Relaxed structures from a DFT study of these cases:
- C on Si's site with added H near the interface of nitrided SiO2 on 4H-SiC(11-20)
- C on Si's site near the interface of nitrided SiO2 on 4H-SiC(11-20)

They can include metastable forms and reference structures, such as a clean host or a free molecule. Learned potentials proposed many of the starting structures, and made any amorphous part.

A periodic cell (C69H5N12O60Si106, charge +2, net moment 1 μB), relaxed in r2SCAN:
252
Lattice="10.6618 0 0 0 10.0772 0 0.2082 1.0451 27.3764" pbc="T T T"
Si 2.632 0.173 0.602
C 2.724 2.129 0.564
Si 0.949 2.877 0.636
Si 8.017 0.393 0.733
Si 9.953 5.384 0.681
Si 6.194 7.813 0.708
C 6.304 9.684 0.704
Si 6.27 2.847 0.779
Si 4.59 5.282 0.775
Si 0.932 7.842 0.77
N 7.856 2.143 0.909
N 0.876 4.639 0.851
N 6.214 4.6 0.896
N 4.623 7.033 0.907
N 10.008 7.133 0.901
N 1.004 9.604 0.856
C 0.044 2.122 2.136
C 8.936 4.661 2.123
C 7.205 7.165 2.15
C 3.619 9.653 2.13
Si 0.075 0.234 2.173
Si 5.377 0.258 2.199
C 5.35 2.14 2.246
Si 3.585 2.739 2.201
Si 8.915 2.77 2.173
C 3.585 4.635 2.22
Si 1.822 5.267 2.198
Si 7.167 5.277 2.193
C 1.875 7.148 2.217
Si 3.645 7.747 2.205
Si 8.979 7.793 2.179
C 8.964 9.693 2.163
Si 2.722 0.21 3.709
Si 8.071 0.239 3.733
C 2.698 2.109 3.731
Si 0.923 2.743 3.72
C 0.938 4.636 3.749
Si 9.825 5.273 3.72
C 9.833 7.174 3.749
Si 0.96 7.784 3.749
Si 6.3 7.789 3.727
C 0.942 9.677 3.745
C 6.289 9.681 3.732
C 8.067 2.141 3.753
Si 6.275 2.758 3.76
C 6.288 4.651 3.76
Si 4.498 5.266 3.757
C 4.519 7.166 3.767
Si 0.064 0.228 5.28
Si 5.397 0.228 5.268
C 0.056 2.121 5.281
C 5.386 2.123 5.293
Si 3.605 2.739 5.272
Si 8.944 2.75 5.284
C 3.609 4.629 5.294
C 8.944 4.638 5.274
Si 1.832 5.261 5.279
Si 7.169 5.271 5.283
C 1.846 7.158 5.288
C 7.179 7.166 5.276
Si 3.624 7.785 5.285
Si 8.953 7.789 5.276
C 3.618 9.674 5.27
C 8.949 9.677 5.282
C 2.723 2.119 6.828
C 8.054 2.121 6.834
Si 0.948 2.742 6.814
Si 6.277 2.747 6.819
C 0.949 4.63 6.829
C 6.281 4.636 6.83
Si 4.503 5.263 6.82
Si 9.838 5.264 6.805
C 4.511 7.159 6.832
C 9.844 7.158 6.816
Si 0.958 7.781 6.812
Si 6.285 7.786 6.804
C 0.953 9.67 6.833
C 6.282 9.673 6.818
Si 2.727 10.303 6.81
Si 8.059 10.306 6.812
Si 7.175 5.265 8.349
C 7.181 7.159 8.348
Si 8.955 7.78 8.334
Si 5.392 10.306 8.341
C 5.389 2.122 8.365
C 10.723 2.113 8.369
Si 3.613 2.743 8.361
Si 8.946 2.738 8.36
C 3.616 4.631 8.37
C 8.948 4.625 8.356
Si 1.841 5.258 8.353
C 1.852 7.153 8.353
Si 3.624 7.783 8.356
C 3.616 9.672 8.368
C 8.951 9.667 8.366
Si 0.065 10.298 8.366
C 2.724 2.116 9.926
C 8.049 2.108 9.917
Si 0.944 2.729 9.901
Si 6.276 2.749 9.886
C 0.952 4.618 9.907
C 6.286 4.636 9.901
Si 9.837 5.244 9.881
Si 4.511 5.262 9.892
C 9.857 7.142 9.867
C 4.529 7.16 9.908
Si 0.975 7.767 9.878
Si 6.298 7.785 9.868
C 0.954 9.657 9.933
C 6.282 9.672 9.89
Si 2.728 10.298 9.905
Si 8.059 10.299 9.887
C 5.396 2.147 11.441
C 8.929 4.591 11.434
Si 1.854 5.231 11.428
Si 7.169 5.264 11.419
C 1.891 7.143 11.407
C 7.204 7.164 11.416
Si 3.665 7.784 11.441
Si 8.984 7.774 11.387
Si 5.391 10.326 11.397
C 10.715 2.093 11.454
Si 3.603 2.75 11.458
Si 8.931 2.704 11.453
C 3.642 4.64 11.452
C 3.613 9.679 11.47
C 8.951 9.661 11.455
Si 10.727 10.28 11.469
C 10.033 7.048 12.741
Si 9.879 5.219 12.905
Si 6.354 7.837 12.924
Si 0.899 2.658 13.02
Si 6.269 2.765 12.993
C 0.953 4.563 13
C 6.3 4.679 13.034
Si 4.499 5.281 13.006
C 4.613 7.163 13.04
Si 1.052 7.764 12.955
C 6.278 9.699 12.951
Si 8.042 10.242 12.976
Si 2.716 10.314 13.018
C 2.677 2.113 13.059
C 8.032 2.083 13.074
C 0.947 9.632 13.097
N 2.064 7.102 14.226
N 7.511 7.276 14.25
N 10.546 1.894 14.344
N 5.241 2.145 14.283
N 3.497 4.62 14.329
N 8.929 9.295 14.344
Si 1.886 5.376 14.405
Si 7.305 5.405 14.441
Si 5.348 10.464 14.369
Si 3.644 2.865 14.475
C 9.017 4.685 14.523
Si 3.632 7.81 14.484
C 3.669 9.675 14.505
Si 9.003 2.738 14.553
C 8.632 7.972 14.642
Si 10.605 10.209 14.583
H 3.155 10.028 15.409
O 9.455 7.339 15.512
O 6.371 10.122 15.604
O 0.849 5.34 15.712
H 8.41 2.308 15.843
O 6.514 5.117 15.808
Si 9.913 5.649 15.82
O 4.226 7.31 15.918
O 3.159 2.512 16.009
O 0.366 9.821 16.126
H 8.242 8.771 16.97
O 4.198 4.686 17.1
Si 5.769 5.076 17.225
Si 6.291 10.053 17.176
O 9.446 5.434 17.347
Si 3.357 3.338 17.407
Si 4.601 7.559 17.463
O 7.792 9.354 17.604
O 5.134 9.088 17.654
Si 0.55 10.009 17.745
O 5.827 6.569 17.841
O 6.442 1.36 17.899
O 1.92 3.627 18.047
O 0.402 1.486 18.082
O 6.469 3.97 18.161
O 1.951 9.457 18.302
O 4.247 2.525 18.503
O 3.361 7.326 18.453
O 10.053 9.196 18.588
Si 5.845 2.603 18.748
Si 9.828 5.166 18.913
Si 0.904 2.751 18.957
O 10.231 3.631 19.194
Si 8.573 9.346 19.184
O 0.417 6.116 19.308
Si 2.735 8.505 19.374
O 7.847 8.087 19.831
O 8.579 5.573 19.866
O 3.98 9.263 20.049
O 8.236 10.688 19.961
O 1.681 2.287 20.282
O 6.32 2.439 20.258
O 1.765 7.942 20.532
Si 0.635 6.818 20.764
Si 8.401 6.893 20.805
Si 7.167 1.292 21.029
O 9.87 7.466 21.211
O 6.111 10.215 21.438
Si 4.525 9.82 21.469
O 3.686 1.095 21.687
Si 2.289 1.893 21.727
O 0.989 5.723 21.89
O 7.436 6.644 22.044
O 8.041 1.996 22.173
O 1.158 0.987 22.453
O 2.63 3.195 22.621
O 4.277 8.664 22.557
O 9.67 4.129 22.657
O 6.987 4.249 22.965
Si 8.315 3.318 23.099
Si 10.826 5.172 23.186
Si 6.807 5.825 23.324
O 5.274 6.35 23.542
Si 4.925 7.928 23.849
O 10.146 6.391 23.962
O 6.389 8.564 24.039
Si 1.005 10.861 24.06
Si 2.31 3.415 24.2
O 1.209 4.582 24.25
O 10.112 10.749 24.409
O 1.898 9.609 24.512
O 8.58 2.823 24.616
O 7.667 6.021 24.684
O 1.625 2.083 24.801
O 8.878 8.291 25.045
O 7.547 10.554 25.013
O 3.604 3.746 25.084
Si 9.083 6.691 25.128
O 3.997 8.248 25.138
Si 8.89 1.348 25.209
Si 7.42 8.963 25.196
Si 2.832 9.193 25.768
Si 4.047 3.99 26.62
O 9.536 6.135 26.575
O 6.89 8.406 26.61
O 3.383 10.506 26.608
O 9.18 1.299 26.789
O 5.598 3.468 26.828
H 0.409 3.609 26.781
O 4.114 5.618 26.842
O 1.874 8.377 26.784
H 5.973 11.081 27.191

A periodic cell (C69H5N12O60Si106, charge +2, net moment 1 μB), relaxed in r2SCAN:
252
Lattice="10.6618 0 0 0 10.0772 0 0.2082 1.0451 27.3764" pbc="T T T"
Si 2.637 0.169 0.6
C 2.728 2.125 0.565
Si 0.954 2.873 0.636
Si 8.022 0.392 0.73
Si 9.957 5.381 0.681
Si 6.199 7.81 0.708
C 6.309 9.682 0.706
Si 6.273 2.845 0.779
Si 4.593 5.279 0.774
Si 0.938 7.837 0.771
N 7.858 2.142 0.915
N 0.88 4.636 0.856
N 6.217 4.597 0.899
N 4.628 7.03 0.911
N 10.015 7.13 0.904
N 1.01 9.599 0.859
C 0.048 2.119 2.14
C 8.94 4.659 2.127
C 3.624 9.651 2.132
Si 0.079 0.231 2.173
Si 5.381 0.255 2.199
C 5.354 2.138 2.248
Si 3.589 2.736 2.2
Si 8.919 2.769 2.175
C 3.589 4.632 2.222
Si 1.826 5.264 2.2
Si 7.171 5.276 2.193
C 1.879 7.145 2.222
C 7.209 7.162 2.153
Si 3.65 7.744 2.206
Si 8.983 7.791 2.178
C 8.968 9.691 2.164
Si 2.726 0.208 3.708
Si 8.075 0.237 3.733
C 2.702 2.107 3.733
Si 0.927 2.741 3.721
Si 9.829 5.271 3.721
Si 6.304 7.787 3.727
C 0.946 9.675 3.748
C 6.293 9.679 3.733
C 8.071 2.139 3.757
Si 6.279 2.756 3.76
C 0.942 4.633 3.753
C 6.292 4.649 3.762
Si 4.502 5.263 3.757
C 4.524 7.164 3.769
C 9.837 7.172 3.752
Si 0.964 7.782 3.75
Si 0.069 0.226 5.281
Si 5.402 0.226 5.267
C 0.06 2.119 5.286
C 5.39 2.121 5.296
Si 3.609 2.737 5.272
Si 8.948 2.748 5.286
C 3.613 4.627 5.296
C 8.948 4.636 5.279
Si 1.836 5.259 5.281
Si 7.174 5.27 5.283
C 1.85 7.156 5.292
C 7.184 7.164 5.279
Si 3.628 7.784 5.285
Si 8.957 7.787 5.277
C 3.622 9.672 5.272
C 8.954 9.675 5.285
C 2.727 2.117 6.831
C 8.058 2.12 6.838
Si 0.951 2.74 6.816
Si 6.281 2.745 6.819
C 0.952 4.628 6.834
C 6.284 4.634 6.832
Si 4.507 5.261 6.818
Si 9.842 5.262 6.809
C 4.515 7.157 6.833
C 9.848 7.156 6.82
Si 0.962 7.78 6.814
Si 6.289 7.785 6.804
C 0.957 9.668 6.837
C 6.286 9.672 6.819
Si 2.731 10.301 6.81
Si 8.063 10.304 6.813
Si 7.18 5.264 8.347
Si 8.96 7.779 8.335
Si 5.397 10.304 8.34
C 0.065 2.112 8.375
C 5.393 2.12 8.367
Si 3.617 2.741 8.361
Si 8.95 2.736 8.364
C 3.619 4.629 8.371
C 8.951 4.624 8.364
Si 1.844 5.258 8.356
C 1.856 7.152 8.358
C 7.186 7.157 8.351
Si 3.628 7.783 8.354
C 3.62 9.672 8.37
C 8.955 9.666 8.369
Si 0.069 10.296 8.369
C 2.726 2.115 9.929
C 8.055 2.108 9.924
Si 0.947 2.727 9.907
Si 6.281 2.746 9.885
C 0.954 4.616 9.916
C 6.289 4.635 9.901
Si 9.843 5.244 9.887
Si 4.514 5.264 9.884
C 9.861 7.141 9.871
C 4.533 7.16 9.908
Si 0.979 7.768 9.881
Si 6.304 7.786 9.869
C 0.958 9.657 9.938
C 6.287 9.672 9.89
Si 2.731 10.297 9.905
Si 8.065 10.297 9.892
C 5.398 2.146 11.439
C 3.634 4.635 11.443
C 8.94 4.587 11.45
Si 1.848 5.234 11.435
Si 7.184 5.266 11.407
C 1.895 7.143 11.412
C 7.212 7.164 11.421
Si 3.667 7.791 11.435
Si 8.992 7.775 11.391
Si 5.396 10.323 11.396
C 10.722 2.093 11.466
Si 3.604 2.743 11.459
Si 8.938 2.698 11.462
C 3.614 9.684 11.471
C 8.958 9.66 11.46
Si 10.733 10.277 11.479
C 10.041 7.042 12.744
Si 9.878 5.22 12.931
Si 4.503 5.293 12.949
Si 6.359 7.843 12.926
C 6.28 9.698 12.941
Si 0.897 2.651 13.04
Si 6.275 2.751 12.986
C 0.965 4.56 13.034
C 6.302 4.679 13.014
C 4.617 7.167 13.027
Si 1.058 7.765 12.962
Si 8.047 10.229 12.987
Si 2.723 10.315 13.027
C 2.682 2.12 13.07
C 8.037 2.078 13.08
C 0.952 9.633 13.107
N 2.08 7.102 14.231
N 5.255 2.147 14.284
N 7.496 7.266 14.283
N 8.936 9.273 14.341
N 10.544 1.889 14.358
N 3.585 4.639 14.363
Si 1.901 5.388 14.434
Si 7.304 5.439 14.392
Si 5.375 10.456 14.387
Si 3.664 2.848 14.483
Si 3.646 7.823 14.478
C 3.682 9.683 14.506
Si 8.993 2.714 14.575
C 8.98 4.681 14.577
Si 10.608 10.193 14.611
C 8.641 7.971 14.681
H 5.199 4.972 15.23
H 3.171 10.021 15.418
O 9.489 7.322 15.483
O 6.424 10.108 15.562
O 6.117 5.099 15.67
O 0.849 5.343 15.725
H 8.398 2.28 15.857
Si 9.912 5.663 15.854
O 4.259 7.306 15.896
O 3.185 2.548 16.024
O 0.39 9.802 16.131
O 4.107 4.737 17.2
Si 6.422 10.045 17.157
Si 5.66 5.128 17.348
O 9.432 5.424 17.365
Si 4.627 7.665 17.434
Si 3.321 3.327 17.459
O 5.122 9.186 17.575
O 7.777 9.35 17.621
O 6.416 1.458 17.72
O 5.851 6.637 17.809
Si 0.51 9.965 17.774
O 0.344 1.453 18.084
O 1.867 3.576 18.053
O 6.469 4.014 18.129
O 1.949 9.477 18.315
O 3.39 7.368 18.408
O 4.256 2.564 18.54
O 10.064 9.137 18.622
Si 5.872 2.593 18.699
Si 9.813 5.152 18.941
Si 0.842 2.704 18.969
Si 8.512 9.312 19.067
O 10.184 3.605 19.198
O 0.426 6.072 19.322
Si 2.744 8.515 19.365
O 8.57 5.568 19.887
O 7.842 8.079 19.853
O 8.268 10.648 19.947
O 4.002 9.251 20.042
O 6.382 2.421 20.19
O 1.641 2.262 20.288
O 1.793 7.907 20.514
Si 0.65 6.801 20.767
Si 8.41 6.912 20.812
Si 7.217 1.267 20.983
O 9.892 7.439 21.228
O 6.117 10.237 21.43
Si 4.543 9.826 21.457
O 3.678 1.087 21.663
Si 2.277 1.873 21.723
O 1.017 5.715 21.904
O 8.055 1.997 22.145
O 7.458 6.647 22.064
O 1.159 0.964 22.462
O 2.621 3.176 22.62
O 9.681 4.126 22.648
O 4.294 8.675 22.556
O 6.995 4.244 22.962
Si 8.322 3.308 23.077
Si 10.836 5.164 23.185
Si 6.819 5.82 23.325
O 5.283 6.348 23.541
Si 4.937 7.928 23.841
O 10.156 6.377 23.973
O 6.4 8.559 24.043
Si 1.009 10.845 24.066
Si 2.309 3.398 24.198
O 1.208 4.563 24.258
O 10.119 10.731 24.424
O 1.901 9.593 24.521
O 8.588 2.811 24.598
O 7.669 6.01 24.696
O 1.633 2.065 24.809
O 7.553 10.546 25.028
O 3.605 3.735 25.084
Si 9.087 6.678 25.129
O 4.011 8.243 25.137
O 8.887 8.279 25.055
Si 8.895 1.345 25.205
Si 7.43 8.954 25.199
Si 2.844 9.182 25.769
Si 4.05 3.985 26.615
O 9.538 6.125 26.582
O 6.897 8.398 26.614
O 3.391 10.498 26.613
O 9.185 1.31 26.789
O 5.601 3.464 26.83
H 0.411 3.605 26.784
O 4.117 5.613 26.844
O 1.89 8.368 26.794
H 5.978 11.077 27.192

A periodic cell (C69H5N12O60Si106, charge +1), relaxed in r2SCAN:
252
Lattice="10.6618 0 0 0 10.0772 0 0.2082 1.0451 27.3764" pbc="T T T"
Si 2.632 0.169 0.597
C 2.723 2.127 0.562
Si 0.947 2.876 0.635
Si 8.018 0.395 0.726
Si 9.95 5.383 0.68
Si 6.195 7.812 0.707
C 6.304 9.685 0.703
Si 6.267 2.847 0.779
Si 4.587 5.281 0.774
Si 0.935 7.839 0.77
N 7.852 2.145 0.912
N 0.874 4.638 0.854
N 6.211 4.6 0.898
N 4.623 7.032 0.91
N 10.01 7.132 0.904
N 1.005 9.601 0.856
C 0.042 2.122 2.136
C 8.934 4.661 2.126
C 3.618 9.653 2.129
Si 0.074 0.233 2.171
Si 5.376 0.257 2.198
C 5.347 2.14 2.246
Si 3.583 2.738 2.199
Si 8.912 2.771 2.175
C 3.582 4.635 2.221
Si 1.819 5.267 2.201
Si 7.164 5.278 2.194
C 1.874 7.147 2.222
C 7.204 7.165 2.151
Si 3.644 7.747 2.207
Si 8.979 7.793 2.18
C 8.962 9.694 2.16
Si 2.72 0.21 3.709
Si 8.07 0.24 3.732
C 2.695 2.11 3.73
Si 0.92 2.744 3.721
Si 9.822 5.274 3.724
Si 6.298 7.79 3.728
C 0.94 9.678 3.744
C 6.287 9.682 3.73
C 8.065 2.142 3.754
Si 6.272 2.759 3.76
C 0.935 4.636 3.752
C 6.285 4.652 3.76
Si 4.495 5.266 3.759
C 4.517 7.167 3.77
C 9.83 7.175 3.753
Si 0.957 7.785 3.754
Si 0.062 0.229 5.281
Si 5.395 0.229 5.268
C 0.052 2.123 5.281
C 5.383 2.124 5.292
Si 3.602 2.74 5.273
Si 8.941 2.751 5.288
C 3.605 4.63 5.294
C 8.94 4.641 5.277
Si 1.828 5.262 5.284
Si 7.165 5.273 5.286
C 1.842 7.159 5.296
C 7.176 7.167 5.277
Si 3.621 7.787 5.29
Si 8.95 7.79 5.284
C 3.615 9.675 5.269
C 8.947 9.678 5.279
C 2.719 2.121 6.827
C 8.051 2.125 6.834
Si 0.943 2.743 6.817
Si 6.273 2.749 6.821
C 0.944 4.632 6.831
C 6.276 4.638 6.829
Si 4.499 5.264 6.823
Si 9.832 5.267 6.814
C 4.505 7.161 6.836
C 9.838 7.161 6.827
Si 0.951 7.784 6.824
Si 6.282 7.788 6.807
C 0.95 9.672 6.832
C 6.279 9.676 6.814
Si 2.724 10.304 6.812
Si 8.057 10.307 6.813
C 7.173 7.161 8.347
Si 5.389 10.309 8.343
C 5.384 2.124 8.36
C 10.718 2.116 8.368
Si 3.608 2.744 8.364
Si 8.94 2.743 8.368
C 3.61 4.633 8.369
C 8.943 4.632 8.362
Si 1.835 5.26 8.359
Si 7.167 5.268 8.354
C 1.843 7.155 8.37
Si 3.616 7.786 8.364
Si 8.95 7.783 8.353
C 3.612 9.675 8.364
C 8.948 9.671 8.359
Si 10.724 10.3 8.368
C 2.719 2.118 9.924
C 8.046 2.121 9.918
Si 0.939 2.732 9.905
Si 6.269 2.749 9.889
C 0.945 4.622 9.907
C 6.277 4.637 9.897
Si 9.828 5.25 9.896
Si 4.503 5.264 9.895
C 9.851 7.146 9.9
C 4.506 7.162 9.916
Si 0.962 7.775 9.897
Si 6.284 7.791 9.869
C 0.955 9.662 9.931
C 6.279 9.677 9.879
Si 2.73 10.3 9.908
Si 8.056 10.306 9.886
C 5.391 2.138 11.434
C 3.631 4.641 11.449
C 8.927 4.619 11.448
Si 1.842 5.228 11.432
Si 7.155 5.272 11.423
C 7.178 7.169 11.391
Si 8.952 7.791 11.399
C 8.944 9.672 11.423
Si 5.408 10.313 11.408
C 10.709 2.106 11.45
Si 3.601 2.746 11.461
Si 8.922 2.715 11.472
C 1.854 7.14 11.464
Si 3.649 7.79 11.458
C 3.618 9.68 11.466
Si 10.716 10.291 11.465
Si 0.942 7.812 12.93
C 6.298 9.68 12.945
Si 0.877 2.657 13.032
Si 6.273 2.758 12.987
C 0.923 4.598 12.987
C 6.294 4.662 13.023
Si 4.509 5.266 13.001
Si 9.828 5.264 12.954
C 4.593 7.151 13.043
C 9.818 7.194 13.009
Si 6.397 7.806 12.963
Si 8.086 10.214 13.011
Si 2.721 10.321 13.011
C 2.668 2.124 13.058
C 8.033 2.076 13.067
C 0.962 9.656 13.08
N 7.551 7.186 14.187
C 8.983 7.743 14.241
N 10.546 1.906 14.34
N 5.242 2.142 14.266
N 3.49 4.613 14.315
N 2.004 7.148 14.326
N 9.017 9.321 14.275
Si 1.879 5.281 14.411
Si 7.307 5.425 14.441
Si 5.388 10.46 14.377
Si 3.655 2.846 14.482
C 9.012 4.646 14.54
Si 3.714 7.852 14.493
C 3.684 9.693 14.494
Si 8.991 2.727 14.562
Si 10.561 10.2 14.572
H 1.529 7.426 15.194
O 9.607 7.238 15.43
H 3.183 10.038 15.409
O 6.39 10.113 15.58
O 0.889 5.279 15.718
H 8.4 2.272 15.84
O 6.47 5.078 15.774
Si 9.923 5.626 15.824
O 4.178 7.313 15.935
O 3.166 2.518 16.012
O 0.441 9.8 16.084
O 4.185 4.693 17.09
Si 5.763 5.083 17.212
Si 6.412 10.023 17.169
Si 3.361 3.342 17.423
O 9.495 5.37 17.353
Si 4.644 7.605 17.471
O 5.138 9.131 17.603
O 7.787 9.359 17.616
Si 0.534 9.974 17.725
O 6.393 1.423 17.762
O 5.841 6.578 17.81
O 0.417 1.467 18.043
O 1.912 3.617 18.046
O 6.457 4.002 18.175
O 1.959 9.44 18.273
O 4.24 2.556 18.536
O 3.404 7.338 18.46
O 10.085 9.177 18.604
Si 5.857 2.595 18.707
Si 0.904 2.713 18.942
Si 9.848 5.133 18.925
Si 8.529 9.321 19.046
O 10.243 3.596 19.224
O 0.447 6.077 19.32
Si 2.744 8.514 19.359
O 7.876 8.076 19.834
O 8.606 5.553 19.879
O 3.973 9.294 20.046
O 8.277 10.64 19.956
O 6.35 2.396 20.21
O 1.695 2.242 20.265
O 1.789 7.928 20.523
Si 0.659 6.805 20.761
Si 8.426 6.901 20.786
Si 7.213 1.255 20.975
O 9.9 7.428 21.237
O 6.128 10.212 21.442
Si 4.548 9.827 21.458
O 3.701 1.091 21.725
Si 2.297 1.876 21.714
O 1.03 5.721 21.905
O 7.464 6.641 22.04
O 8.053 1.989 22.145
O 1.164 0.977 22.453
O 4.292 8.661 22.546
O 2.617 3.188 22.611
O 9.682 4.129 22.651
O 6.997 4.242 22.956
Si 8.323 3.304 23.063
Si 0.178 5.169 23.177
Si 6.827 5.821 23.302
O 5.291 6.345 23.535
Si 4.936 7.923 23.832
O 10.166 6.381 23.975
O 6.396 8.56 24.045
Si 1.013 10.851 24.054
Si 2.308 3.403 24.188
O 1.205 4.564 24.258
O 10.123 10.736 24.42
O 1.897 9.595 24.517
O 8.586 2.812 24.591
O 7.674 6.014 24.678
O 1.639 2.067 24.803
O 7.554 10.545 25.027
O 3.602 3.74 25.08
Si 9.088 6.679 25.121
O 4.006 8.241 25.13
O 8.886 8.28 25.057
Si 8.895 1.348 25.198
Si 7.428 8.954 25.197
Si 2.841 9.182 25.762
Si 4.043 3.988 26.612
O 9.531 6.128 26.58
O 6.895 8.401 26.614
O 3.387 10.497 26.61
O 9.181 1.315 26.784
O 5.595 3.468 26.829
H 0.407 3.609 26.781
O 4.112 5.616 26.843
O 1.887 8.371 26.791
H 5.973 11.078 27.188
